Simulation summary

orthorhombic Li2PdO2 (space group Immm) | GW (G0W0@r2SCAN) | theoretical band gap 3.47 eV